Simulation summary

[r²SCAN] Ca3MoO6 (P21/c), (112)-oriented surface: E_surf = 1.03 J/m2
[r²SCAN] Sc2TiO5 (Cmc21), (023)-oriented surface: E_surf = 1.05 J/m2
[r²SCAN] CaBeAlPN4 (P31), (10-10)-oriented surface: E_surf = 2.07 J/m2
[r2SCAN+rVV10] Mg5Te4Se (R3m), (11-26) surface: E_surf = 0.61 J/m2
[r²SCAN] TlDy15O23(O2) (P1), (113) surface: E_surf = 1.03 J/m2
[r²SCAN] HgCdNb2O7 (Ima2), (001)-oriented surface (remark: may be polar): E_surf = 1.17 J/m2
[r²SCAN] HfTi2AlN (Cmcm), (001)-oriented surface: E_surf = 2.13 J/m2
[GGA-PBEsol] TaPt (Pmma), (100) surface: E_surf = 2.50 J/m2
[r²SCAN] Mg11BeSi12As24 (P1), (12-2)-oriented surface: E_surf = 0.74 J/m2
[r²SCAN] TaW2Co2NiB3 (Pnma), (010)-oriented surface, no spin: E_surf = 4.02 J/m2
[r²SCAN] Ti3Zn2N2 (P-3m1), (01-12) surface: E_surf = 1.43 J/m2
[r2SCAN+rVV10] Ta3P (I-42m), (101)-oriented surface: E_surf = 2.79 J/m2